amorphous In-Ga-Zn oxide (In:Ga:Zn = 3:1:1), O atom (bonded to 3 In and 1 Zn; 2.79 Å from the defect) at an O vacancy with one H 2.9 Å away (charge -1; as H on metal; the missing O was bonded to 2 In, 1 Ga and 1 Zn; the metals nearest to the vacant site are In at 1.4 Å, Ga at 1.7 Å, In at 2.5 Å, Zn at 2.5 Å and In at 3.6 Å); LAK on r2SCAN geometries (remark: such values missed their lab check; a learned potential made the glass; metals trap two of the electrons, and in HSE06 such forms are almost never as stable as charge +1); ¹⁷O quadrupolar coupling constant C_Q 2.64 MHz
zircon-type ZrSiO4, lanthanum–fluorine complex (La(Zr)–F(O)), in its lowest form at each charge; DD-r2SCAN (remark: the supercell may bias an open shell's anisotropy; not checked against measurements); lowest eigenvalue of the elastic dipole tensor in charge state +1, with the Fermi level at the VBM (positive for lattice expansion) 22.7 eV; elastic dipole P_mid (intermediate eigenvalue, positive for outward expansion of the crystal), charge +1, E_F = VBM 27.0 eV; maximum eigenvalue of the elastic dipole tensor P_ij for q = +1 and E_F = E_VBM (positive = expansive) 33.9 eV
clean (111) surface of aluminum, C atom (bonded to 3 H and C; one of 2 alike) of intact adsorbed AlMe2(OiPr), coverage 0.91 per nm²; RPBE ΔSCF on r2SCAN+rVV10 geometries (remark: its lab check passed, but had no case like this; the hole is probably overscreened in this small cell); binding energy of the C 1s photoemission line (zero at the Fermi level, calibrated using one measured line) 285.34 eV
interstitial H atom near the interface of Al0.5Ga0.5N strained in-plane to GaN(0001), 2.7 Å into the GaN from interface 1, the Ga face, (0001), of GaN against Al0.5Ga0.5N, bonded to 1 N at charge +1, bonded to 3 Ga at charge -1; HSE06 (remark: one site in one model; one charge is only metastable; this method missed its lab check); E_t − E_v (+1/0), GaN 3.72 eV; thermodynamic transition level (+1/0), energy below the conduction band edge of GaN -0.51 eV; E_t − E_v (+1/0), Al0.5Ga0.5N 4.13 eV; thermodynamic transition level (+1/0), energy below the conduction band edge of Al0.5Ga0.5N 0.02 eV
BN in F-43m, Ni on B's site, net spin 2 μB at charge -1 and 1 μB at charge -2; DD-r2SCAN (remark: such barriers missed their lab check, and real ones can be far lower); electron capture barrier E_b (classical, CCD, initial charge state q = -1) 0.13 eV; Marcus barrier for electron capture in charge state -1 0.11 eV
rutile stannic oxide, zinc–nitrogen complex (Zn(Sn)–N(O)), charge 0, spin 1/2, about C1 symmetry, nucleus: Sn with 5 O at 2.02 to 2.11 Å and 1 N at 2.16 Å, 2.16 Å from the atom with the most spin; DD-PBE0 on HSE06 geometries; spin-up minus spin-down electron count in the atom's Voronoi cell -0.004 electrons
Ru(10-11) with one Ru atom 2.3 Å below the surface replaced by Ir; r2SCAN+rVV10 on rescaled rev-vdW-DF2 geometries (remark: the same calculation in rev-vdW-DF2 missed its lab check on pure metals); substitution energy of Ir for Ru relative to bulk Ir and bulk Ru -0.10 eV; seg. energy (ref. like site at depth 4.4 Å, negative favors this site) 0.14 eV
extra In atom in amorphous SiOₓ with x = 1.75, charge 0, mean over cells' lowest sites; r2SCAN (remark: this method missed its lab check; the glass is a bond-switching model); shortest In–X distance (X = any atom) 2.63 Å
In-substituted ZnSe (F-43m, 3.12% In occupancy on the Zn site, 6.9×10²⁰ cm⁻³), periodic array of neutral dopants, at the undoped r2SCAN lattice, no spin-orbit coupling; LAK on r2SCAN geometries (remark: not checked against measurements; its carriers are neither clearly free nor bound; the conduction band edge is ill-defined); shift of the lowest majority-spin component of the split CBM relative to the undoped CBM -0.316 eV; spectral weight of the lowest CBM-derived majority-spin level 66 %; majority-spin energy shift due to doping of the second-lowest-lying level of the split conduction band bottom 0.343 eV; share of spectral weight in the second-lowest sublevel of the split CBM, majority spin 33 %
Li atom occupying an Ru site in amorphous Ru80P20, mean over sites; r2SCAN (remark: not checked against measurements; a learned potential made the glass); energy of substitution with Li and Ru chemical potentials taken from the bulk elements -0.12 eV
amorphous In-Ga-Zn oxide (In:Ga:Zn = 1:3:6), O atom (bonded to 1 Ga and 3 Zn; 3.70 Å from the defect) at an O vacancy (charge 0; the missing O was bonded to 1 Ga and 3 Zn; nearest metals Zn at 1.5 Å, Ga at 2.2 Å, Zn at 2.4 Å, Zn at 2.6 Å and Ga at 3.1 Å); HSE06 on r2SCAN geometries (remark: such values missed their lab check; a learned potential made the glass; it may ionize in a larger cell); ¹⁷O quadrupolar coupling constant C_Q 3.10 MHz
amorphous oxide of Ga and Zn in the atomic ratio 1:1, O atom (bonded to 2 Ga and 2 Zn at 1.86 to 2.28 Å), defect-free, quenched sample 5; r2SCAN with semicore states (remark: such values missed their lab check; a learned potential made the glass; the sign means little, as η is near 1); ¹⁷O quadrupolar coupling constant C_Q 3.59 MHz
anatase titania in #141, nitrogen dopant on an oxygen site (N(O)), net spin 1 μB at charge +6 and 0 μB at charge +5, in a metastable form at charge +6; HSE06 (remark: it has rearranged away from the named sites; one charge is never the lowest (negative U); an unsure charge correction; the carrier changes its orbital on the way; the host also self-traps holes; such barriers missed their lab check, and real ones can be far lower); classical hole capture barrier at charge +5 from the configuration coordinate diagram 0.13 eV
W at the Cu(111)/bilayer graphene coincidence interface, one solute atom per 0.66 nm², matched at 12:13 surface cells, rotated by 16.1°, graphene strained by -1.5% and -1.5%; RPBE+D4 (remark: not checked against measurements; an idealized interface, with no sites tried inside the graphene); E_seg at the most favorable segregation site, relative to a substitutional site in bulk Cu (negative if bound) -0.01 eV
wurtzite beryllia in #186, titanium interstitial (Ti(i)); HSE06 (remark: a lower state may be missing; the guest may have taken a host atom's site; this method missed its lab check on levels); full width at half maximum of the emission band at 300 K for hole capture at charge +1 0.92 eV
wurtzite GaN alloyed with Sr and Sn at 4.17% and 4.17% of the cation sites, respectively, stress-free, one quasi-random Ga44Sr2Sn2N48 cell, uniform polarization reversal through the layered hexagonal structure; HSE06 on r2SCAN+rVV10 geometries (remark: not checked against measurements); ΔE_sw (switching barrier) 458.4 meV per formula unit